Calculated properties

orthorhombic dicobalt germanide (space group Pnma, orthorhombic) | PBE (remark: doubtful) | energy of formation: -0.10 eV/atom
MoSiC2 (space group P3m1) | LDA (remark: doubtful: it includes the strain energy of another functional's geometry) | energy of formation: 0.29 eV/atom
monoclinic Ga2InSc3N6 (space group C2, monoclinic) | PBEsol | energy of formation: -1.02 eV/atom
tetragonal TaScBa2O6 (space group P4/mmm, tetragonal) | LDA | energy of formation: -3.54 eV/atom
tetragonal GaAuCa2O4 (space group P4/mmm, tetragonal) | RPBE | energy of formation: -1.60 eV/atom
cubic Pt3Pd (space group Pm-3m, cubic) | RPBE | energy of formation: -0.02 eV/atom
hexagonal Ru6LiP4 (space group P-6m2, hexagonal) | PBE | energy of formation: -0.54 eV/atom
tetragonal TiZrHf2O8 (space group P-42m, tetragonal) | PBE | energy of formation: -3.34 eV/atom
orthorhombic SnGeO2S2 (space group Cmmm, orthorhombic) | PBE | energy of formation: -0.71 eV/atom
orthorhombic Cd2PbS3 (space group Cmmm, orthorhombic) | AM05 | energy of formation: -0.33 eV/atom
trigonal AlInPSb (space group P3m1, trigonal) | PBE | energy of formation: -0.15 eV/atom
tetragonal AlCuNiTi (space group P4mm, tetragonal) | WC (remark: doubtful: it includes the strain energy of another functional's geometry) | energy of formation: -0.36 eV/atom
PF4Br (space group P4/nmm) | PET-MAD-S 1.6 (machine-learned potential) | energy of formation: -2.15 eV/atom
hexagonal Mo3TaS8 (space group P-6m2, hexagonal) | revTPSS (remark: doubtful: it includes the strain energy of another functional's geometry) | energy of formation: -0.92 eV/atom
tetragonal Sn4PbS5 (space group I4/mmm, tetragonal) | PET-OMAD-S (machine-learned potential) | energy of formation: -0.48 eV/atom
SiSn (space group P3m1) | PBE (remark: doubtful: it includes the strain energy of another functional's geometry) | energy of formation: 0.19 eV/atom